Calculated properties

crystal	symmetry	case	theory	remark	result
4H-SiC	P6₃mc, #186	Al substituting for C (Al_{C}), 4H, Al on the C(h) site, off-center (interstitial–vacancy-like), q = +4, 1 unpaired electron, 1×10²⁰ cm⁻³, no free-carrier scattering, direction-averaged	PBEsol (partly with r²SCAN force constants) + T-matrix and Boltzmann transport	the same calculation in r2SCAN missed its lab check on dopants that give free carriers; the defect's scattering is probably a little low; leaves out scattering by the defect's spin or reorientation; rough, as its electronic state depends on the k-points; sensitive to a small gap between the defect's levels	phonon thermal conductivity k_ph at 300 K for a Casimir length of 20 nm 19.9 W/m·K; phonon thermal conductivity k_ph at 300 K for a Casimir length of 100 nm 35.5 W/m·K; phonon thermal conductivity k_ph at 300 K for a Casimir length of 1000 nm 54.5 W/m·K
ZnInGaO₄	R3m, #160	Ag substituting for Zn (Ag_{Zn}), ordered model, q = +1, n_def = 1×10²⁰ cm⁻³, without phonon-carrier scattering	HSE06 (partly with r²SCAN force constants) + T-matrix and Boltzmann transport	the same calculation in r2SCAN missed its lab check on dopants that give free carriers; the defect's scattering is probably a little low; the real, disordered material conducts heat much less well	phonon thermal conductivity normal to the c-axis at 300 K 19.9 W/m·K; c-axis lattice thermal conductivity κ_L at 300 K 14.8 W/m·K
diamond-cubic Ge	Fd-3m, #227	S substitutional (S_{Ge}), N_defect = 1e20 cm^-3, charge state +2, free-carrier scattering omitted	r²SCAN + T-matrix and Boltzmann transport	this method missed its lab check on dopants that give free carriers	phonon thermal conductivity k_ph at 300 K for a Casimir length of 20 nm 7.31 W/m·K; phonon thermal conductivity k_ph at 300 K for a Casimir length of 100 nm 14.8 W/m·K; phonon thermal conductivity k_ph at 300 K for a Casimir length of 1000 nm 26.4 W/m·K
cubic GaSb	-	Sn substituting for Sb (Sn_{Sb}), N_defect = 1e20 cm^-3, charge state -1, free-carrier scattering omitted	PBEsol (partly with r²SCAN force constants) + T-matrix and Boltzmann transport	the same calculation in r2SCAN missed its lab check on dopants that give free carriers; the host's gap nearly or wholly closes in this functional	κ_L (300 K, defect mass perturbation only) 29.9 W/m·K
2H-AlN	-	As in an interstitial position (Asᵢ), charge state 0, 1 unpaired electron, defect density 1e20 cm⁻³, isotropic average	HSE06 (partly with r²SCAN force constants) + T-matrix and Boltzmann transport	the same calculation in r2SCAN missed its lab check; leaves out scattering by the defect's spin or reorientation	phonon thermal conductivity k_ph at 300 K for a Casimir length of 20 nm 24.2 W/m·K; phonon thermal conductivity k_ph at 300 K for a Casimir length of 100 nm 43.3 W/m·K; phonon thermal conductivity k_ph at 300 K for a Casimir length of 1000 nm 62.7 W/m·K
cubic ZnSe	-	P substituting for Se (P_{Se}), N_defect = 1e20 cm^-3, charge state -1, free-carrier scattering omitted	HSE06 (partly with r²SCAN force constants) + T-matrix and Boltzmann transport	the same calculation in r2SCAN missed its lab check on dopants that give free carriers	κ_L (300 K, defect mass perturbation only) 16.6 W/m·K
tetragonal rutile SnO₂	-	As substituting for O (As_{O}), q = +3, As relaxed off-site to a vacancy–interstitial-like geometry, no electron–phonon scattering, defect density 1e20 cm⁻³	r²SCAN + T-matrix and Boltzmann transport	this method missed its lab check on dopants that give free carriers; the defect's scattering is probably a little low	phonon thermal conductivity normal to the c-axis at 300 K 18.5 W/m·K; c-axis lattice thermal conductivity κ_L at 300 K 27.1 W/m·K
wurtzite ZnO	P63mc	Co on Zn's site, neutral, 3 unpaired electrons, 1e20 defects/cm³, averaged over directions	PBEsol (partly with r²SCAN force constants) + T-matrix and Boltzmann transport	the same calculation in r2SCAN missed its lab check; leaves out scattering by the defect's spin or reorientation; the change in the bonds probably reaches beyond the atoms calculated; sensitive to a small gap between the defect's levels	phonon thermal conductivity k_ph at 300 K for a Casimir length of 20 nm 10.2 W/m·K; phonon thermal conductivity k_ph at 300 K for a Casimir length of 100 nm 20.1 W/m·K; phonon thermal conductivity k_ph at 300 K for a Casimir length of 1000 nm 33.6 W/m·K